Computed values

Calculations on Li3NaO6Ru2 (C2/m, no. 12) with r2SCAN yield a mean Bader basin volume (Na) of 6.7 Å³, a mean Bader basin volume (Li) of 3.0 Å³, a mean Bader basin volume (Ru) of 10.7 Å³ and a mean Bader basin volume (O) of 12.7 Å³.
With r2SCAN, we obtain for ScIr2Al2 (P4/mbm) a mean Bader basin volume (Sc) of 11.1 Å³, a mean Bader basin volume (Ir) of 27.4 Å³ and a mean Bader basin volume (Al) of 5.3 Å³.
With r2SCAN, we obtain for GeRh4V3 (P21, no. 4) a mean Bader basin volume (V) of 9.6 Å³, a mean Bader basin volume (Rh) of 16.8 Å³ and a mean Bader basin volume (Ge) of 13.4 Å³.
Calculations on BaF8Li2Np (C2, no. 5) with r2SCAN+U yield a mean Bader basin volume (Li) of 3.2 Å³, a mean Bader basin volume (Ba) of 23.1 Å³, a mean Bader basin volume (Np) of 15.3 Å³ and a mean Bader basin volume (F) of 15.4 Å³.
Calculations on Rh2TaY (P4/mmm, no. 123) with r2SCAN yield a mean Bader basin volume (Y) of 15.5 Å³, a mean Bader basin volume (Ta) of 13.2 Å³ and a mean Bader basin volume (Rh) of 22.0 Å³.
With r2SCAN, we obtain for Cr2NaO8Rb3 (P-3m1, no. 164) a mean Bader basin volume (Rb) of 24.9 Å³, a mean Bader basin volume (Na) of 8.4 Å³, a mean Bader basin volume (Cr) of 7.1 Å³ and a mean Bader basin volume (O) of 17.6 Å³.
With r2SCAN, we obtain for Hf4PdTi (P4/mmm, no. 123) a mean Bader basin volume (Hf) of 20.0 Å³, a mean Bader basin volume (Ti) of 17.6 Å³ and a mean Bader basin volume (Pd) of 22.2 Å³.
Calculations on Ge5Se4Te (C2/m, no. 12) with r2SCAN yield a mean Bader basin volume (Ge) of 18.6 Å³, a mean Bader basin volume (Te) of 31.3 Å³ and a mean Bader basin volume (Se) of 26.8 Å³.
Calculations on F6K2MnV (Fm-3m, no. 225) with r2SCAN+U yield a mean Bader basin volume (K) of 18.8 Å³, a mean Bader basin volume (Mn) of 9.5 Å³, a mean Bader basin volume (V) of 9.9 Å³ and a mean Bader basin volume (F) of 14.5 Å³.
Calculations on CeCl6In2Li (C2/m, no. 12) with r2SCAN+U yield a mean Bader basin volume (Li) of 3.8 Å³, a mean Bader basin volume (Ce) of 19.8 Å³, a mean Bader basin volume (In) of 32.5 Å³ and a mean Bader basin volume (Cl) of 32.5 Å³.
Calculations on B6Fe2Y5 (R-3m, no. 166) with r2SCAN yield a mean Bader basin volume (Y) of 20.5 Å³, a mean Bader basin volume (Fe) of 21.4 Å³ and a mean Bader basin volume (B) of 9.0 Å³.
Calculations on Br6Co2RbTl (C2/c, no. 15) with r2SCAN+U+rVV10 yield a mean Bader basin volume (Rb) of 30.2 Å³, a mean Bader basin volume (Tl) of 32.6 Å³, a mean Bader basin volume (Co) of 14.2 Å³ and a mean Bader basin volume (Br) of 39.3 Å³.
Calculations on In2Pd3Zr (P-3m1, no. 164) with r2SCAN yield a mean Bader basin volume (Zr) of 13.6 Å³, a mean Bader basin volume (Pd) of 19.5 Å³ and a mean Bader basin volume (In) of 17.1 Å³.
Calculations on Ba2Si3Zn (Fmmm, no. 69) with r2SCAN yield a mean Bader basin volume (Ba) of 28.2 Å³, a mean Bader basin volume (Zn) of 20.8 Å³ and a mean Bader basin volume (Si) of 25.9 Å³.
With r2SCAN, we obtain for MAX-phase CGeHf2 a mean Bader basin volume (Hf) of 13.1 Å³, a mean Bader basin volume (Ge) of 23.2 Å³ and a mean Bader basin volume (C) of 13.9 Å³.
With r2SCAN, we obtain for lanthanum fluoride selenide (P63/mmc, no. 194) a mean Bader basin volume (La) of 19.8 Å³, a mean Bader basin volume (Se) of 31.9 Å³ and a mean Bader basin volume (F) of 12.0 Å³.
With r2SCAN, we obtain for CaN2Sn (Pna21, no. 33) a mean Bader basin volume (Ca) of 13.4 Å³, a mean Bader basin volume (Sn) of 15.2 Å³ and a mean Bader basin volume (N) of 18.7 Å³.
Calculations on CsLuMnS3 (Cmcm) with r2SCAN+rVV10 yield a mean Bader basin volume (Cs) of 36.3 Å³, a mean Bader basin volume (Lu) of 13.7 Å³, a mean Bader basin volume (Mn) of 12.8 Å³ and a mean Bader basin volume (S) of 31.6 Å³.
Calculations on Ag8In3Sr3 (Immm, no. 71) with r2SCAN yield a mean Bader basin volume (Sr) of 20.0 Å³, a mean Bader basin volume (Ag) of 24.9 Å³ and a mean Bader basin volume (In) of 25.4 Å³.
With r2SCAN+rVV10, we obtain for AsBa7S5 (Cmcm, no. 63) a mean Bader basin volume (Ba) of 30.1 Å³, a mean Bader basin volume (As) of 50.1 Å³ and a mean Bader basin volume (S) of 37.1 Å³.
Calculations on RhPt3B2 (Pm) with r2SCAN yield a mean Bader basin volume (Rh) of 14.7 Å³, a mean Bader basin volume (Pt) of 16.8 Å³ and a mean Bader basin volume (B) of 5.7 Å³.
Calculations on BiMg8Pd2 (C2/m, no. 12) with r2SCAN yield a mean Bader basin volume (Mg) of 8.7 Å³, a mean Bader basin volume (Pd) of 53.6 Å³ and a mean Bader basin volume (Bi) of 54.0 Å³.
Calculations on CoTaTe4 (Pmn21, no. 31) with r2SCAN+rVV10 yield a mean Bader basin volume (Co) of 12.1 Å³, a mean Bader basin volume (Ta) of 15.2 Å³ and a mean Bader basin volume (Te) of 31.5 Å³.
With r2SCAN, we obtain for Ag2Ca3Ga4 (C2/m, no. 12) a mean Bader basin volume (Ca) of 14.1 Å³, a mean Bader basin volume (Ag) of 27.3 Å³ and a mean Bader basin volume (Ga) of 24.6 Å³.
With r2SCAN, we obtain for P2Rh2Sr (I4/mmm, no. 139) a mean Bader basin volume (Sr) of 18.7 Å³, a mean Bader basin volume (Rh) of 16.9 Å³ and a mean Bader basin volume (P) of 19.9 Å³.
With r2SCAN, we obtain for Sr3Cu2Cd2As4 (P-3m1) a mean Bader basin volume (Sr) of 19.1 Å³, a mean Bader basin volume (Cu) of 18.6 Å³, a mean Bader basin volume (Cd) of 21.3 Å³ and a mean Bader basin volume (As) of 31.3 Å³.
Calculations on BaH4I2O10·2H2O (C2/c, no. 15) with r2SCAN yield a mean Bader basin volume (Ba) of 24.2 Å³, a mean Bader basin volume (H) of 1.7 Å³, a mean Bader basin volume (I) of 8.8 Å³ and a mean Bader basin volume (O) of 15.2 Å³.
Calculations on Au2GaY (R-3m, no. 166) with r2SCAN yield a mean Bader basin volume (Y) of 14.5 Å³, a mean Bader basin volume (Au) of 24.9 Å³ and a mean Bader basin volume (Ga) of 16.1 Å³.
With r2SCAN, we obtain for Cs2F6GaRb (Fm-3m, no. 225) a mean Bader basin volume (Cs) of 34.8 Å³, a mean Bader basin volume (Rb) of 23.2 Å³, a mean Bader basin volume (Ga) of 6.5 Å³ and a mean Bader basin volume (F) of 15.4 Å³.
Calculations on BaInSn3 (Cmcm) with r2SCAN yield a mean Bader basin volume (Ba) of 30.6 Å³, a mean Bader basin volume (In) of 28.5 Å³ and a mean Bader basin volume (Sn) of 33.6 Å³.
With r2SCAN, we obtain for InSiY4 (P21/m, no. 11) a mean Bader basin volume (Y) of 20.5 Å³, a mean Bader basin volume (In) of 44.7 Å³ and a mean Bader basin volume (Si) of 35.6 Å³.
With r2SCAN, we obtain for EuLu2O4 (Pnma, no. 62) a mean Bader basin volume (Eu) of 17.2 Å³, a mean Bader basin volume (Lu) of 11.8 Å³ and a mean Bader basin volume (O) of 13.8 Å³.